BaZnOSe in P6₃mc, no. 186 was studied in HSE06, where its theoretical direct gap Eg^dir equals 3.14 eV.
Within HSE06, KZnAs in P63/mmc is found to have a theoretical direct gap Eg^dir of 1.16 eV and a theoretical fundamental gap including spin–orbit effects of 1.06 eV.
Within HSE06, CsLiCl₂ in P4/nmm, no. 129 is found to have a theoretical direct gap Eg^dir of 6.71 eV and a theoretical fundamental gap including spin–orbit effects of 6.48 eV.
Within HSE06, AgHg2AlTe4 in I-42m is found to have a theoretical direct gap Eg^dir of 0.97 eV and a theoretical fundamental gap including spin–orbit effects of 0.70 eV.